Task: estimate the LAK result for orthorhombic SnPbSi2Ge4 in Fmm2, No. 42 (remark: doubtful: it includes the strain energy of another functional's geometry).
Answer: energy of mixing from SnSiGe2 and PbSiGe2 in the Pmm2 structure 1.795 meV/atom